Compound & Space group & Case & Theory & Remark & Result \\
\hline
gas-phase dissociation YCl2(SMe) → YCl(SMe) + Cl & - & - & CCSD(T)//ωB97X-D3(BJ) & not checked against measurements & bond strength (BDE, 0 K) 5.38 eV \\
amorphous Al$_2$O$_3$ with 7.2 OH/nm² & - & reaction OH* + Hthd → thd* + H2O (Hthd = 2,2,6,6-tetramethyl-3,5-heptanedione (enol)), 2.22 nm² cell, gas at 10 Pa & transition-state theory on optB88-vdW//r²SCAN+rVV10 & r2SCAN+rVV10 missed its lab check on sticking probabilities; one patch of a glass that a learned potential made; the slab has a lower form & log10 of the site-normalised net rate (s⁻¹) at 150 °C, parallel reactions not considered 4.2; log10 of the site-normalised net rate (s⁻¹) at 250 °C, parallel reactions not considered 4.2; log10 of the site-normalised net rate (s⁻¹) at 350 °C, parallel reactions not considered 4.1; log10 of the site-normalised net rate (s⁻¹) at 450 °C, parallel reactions not considered 3.7 \\
two-atom system of uncharged Kr and La in free space & - & lowest electronic state found, relative to the separate atoms & scalar-relativistic ωB97M-V & not checked against measurements & interatomic potential energy U(r) at r = 2.4 Å 2.005 eV; interatomic potential energy U(r) at r = 2.6 Å 0.923 eV; interatomic potential energy U(r) at r = 2.8 Å 0.413 eV; interatomic potential energy U(r) at r = 3 Å 0.189 eV; interatomic potential energy U(r) at r = 3.25 Å 0.081 eV; interatomic potential energy U(r) at r = 3.5 Å 0.040 eV \\
dissociative electron attachment to gas-phase In(SH) giving In⁻ + SH & - & - & B2GP-PLYP-D3(BJ)//ωB97X-D3(BJ) & not checked against measurements; an atom's spin-orbit lowering may be too small & E$_{th}$ (thermochemical, 0 K) 3.00 eV \\
BN & F-43m & P on B's site, charge +2, no free-carrier scattering, 1e20 defects/cm³ & PBEsol (partly with r²SCAN force constants) + T-matrix and Boltzmann transport & the same calculation in r2SCAN missed its lab check on dopants that give free carriers; the defect's scattering is probably a little low & lattice thermal conductivity at 300 K with defect scattering from force-constant changes only 764 W/m-K \\
gallium(III) nitride & P6$_3$mc & Ni_Ga at an (a+c)-type threading mixed dislocation, Burgers vector 1/3⟨11-23⟩, line along [0001], glide plane (1-100), lowest core structure found, one defect per 10.4 Å of line & r²SCAN & - & distance between Ni and its closest neighboring atom at the core, charge 0 1.77 Å; Löwdin atomic charge of Ni at the dislocation core (defect charge state 0) 1.14 e; Hirshfeld-projected atomic moment of nickel at the dislocation core for defect charge 0 0.75 μ_B; separation between the most favourable binding site and the centre of the dislocation core in charge state 0 4.5 Å; Voronoi excess volume, before segregation, of its most favourable core site at charge 0 8.5 % \\
gas-phase dissociation TiCl2(OEt) → TiCl(OEt) + Cl & - & - & B2GP-PLYP-D3(BJ)//ωB97X-D3(BJ) & not checked against measurements & bond strength (BDE, 0 K) 4.73 eV \\
interstitial H in a stack of monoclinic HfO2(001) between TaN(001) electrodes & - & 1.8 Å from the electrode's outer plane at interface 1, 7.5×10¹³ per cm² & HSE06 & one site in one model; includes a wider rearrangement of the stack; not checked against measurements & formation energy at the Fermi energy of the electrode, using the H$_2$ molecule as the chemical potential reference -0.79 eV \\
gaseous SnMe2I2 & - & name: diiododimethyltin & ωB97M-V without VV10//ωB97X-D3(BJ) & not checked against measurements & orientationally averaged static electronic polarizability 20.5 Å^3 \\
amorphous SiO$_2$ with 4.1 OH/nm² & - & band of the bend of OH bonded to Si (mixed with the Si-O stretch of OH bonded to Si; one mode per cell) at the reacting site after the step O-H* + O-SiCl3* → (O)2SiCl2* + HCl (earlier: SiCl4 binds at O-H and loses Cl as HCl), 1.5 nm² cell & PBEsol & not checked against measurements; one small patch, and a learned potential made the glass; the product may have lower forms; rough, from few k-points & sum of the two in-plane components of the infrared intensity per cell 350 km/mol \\
Al self-diffusion along the Σ5 (210)[001] symmetric tilt boundary in fcc Al & - & - & RPBE & the same calculation in r2SCAN missed its lab check & E$_{vf}$ of Al 0.40 eV; energy required to form an Al self-interstitial 0.22 eV \\
gas-phase abstraction Ru(chd)(CO)3 + H → Ru(cyclo[CH2CHCHCHCHCH])(CO)3 + H2 & - & chd: 1,3-cyclohexadiene & transition-state theory with Eckart tunneling on PW6B95-D3(BJ)//ωB97X-D3(BJ) & not checked against measurements & common logarithm of the high-pressure limiting rate coefficient in cm³ molecule⁻¹ s⁻¹ at 100 °C -11.3; common logarithm of the high-pressure limiting rate coefficient in cm³ molecule⁻¹ s⁻¹ at 200 °C -11.2; common logarithm of the high-pressure limiting rate coefficient in cm³ molecule⁻¹ s⁻¹ at 300 °C -11.0; common logarithm of the high-pressure limiting rate coefficient in cm³ molecule⁻¹ s⁻¹ at 400 °C -10.9 \\
clean (110) surface of molybdenum & - & N atom (bonded to 2 C and Ta, and to Mo of the surface; one of 3 alike) of intact adsorbed Ta(NMe2)5, coverage 0.89 per nm² & r²SCAN on r²SCAN+rVV10 geometries & partly dissociated, with a bond stretched by over 18%; at best metastable, as a reacted form is lower & N Bader charge (ground state) -1.26 e; N Bader charge (core-hole state, incl. hole charge) -1.21 e; number of electrons gained by the adsorbate on core-hole formation from Bader analysis, which overestimates the charge transfer 0.69; spread of initial-state N 1s binding-energy shifts over like sites (maximum minus minimum) 0.09 eV \\
bare CoSi2(111), ending in a Si-Co-Si trilayer & - & O atom (in OS; bonded to S, and to Si of the surface) of reacted SOCl2 (split into OS (on Co and Si) and 2 × Cl (on Co and Si)), coverage 0.91 per nm² & PBEsol ΔSCF on r²SCAN+rVV10 geometries & its lab check passed, but had no case like this; other products may be lower & Fermi-referenced O 1s XPS binding energy calibrated to a single measured peak 530.97 eV \\
tetragonal (P42/nmc) HfO$_2$:Gd with Gd at a cation-site fraction of 12.5% and compensating V_O at an O-site fraction of 3.12% & - & clamped to the polar phase's (001) plane at -2% biaxial strain, in its own lowest orientation, one quasi-random Hf28Gd4O62 cell & r²SCAN+rVV10 & the tetragonal cell is distorted, and is tetragonal only on average & effective coordination number of gadolinium 7.7; average bond distance of Gd to its bonded neighbors 2.350 Å; effective coordination number of hafnium 6.6; average bond distance of Hf to its bonded neighbors 2.122 Å; effective coordination number of oxygen 3.4; average bond distance of O to its bonded neighbors 2.142 Å \\
two-atom system of uncharged H and Cl in free space & - & lowest electronic state found, spin-unrestricted & scalar-relativistic r²SCAN & - & N↑ − N↓ at 0.05 Å separation 0.00; N↑ − N↓ at 0.07 Å separation 0.00; N↑ − N↓ at 0.1 Å separation 0.00; N↑ − N↓ at 0.125 Å separation 0.00; N↑ − N↓ at 0.15 Å separation 0.00; N↑ − N↓ at 0.2 Å separation 0.00 \\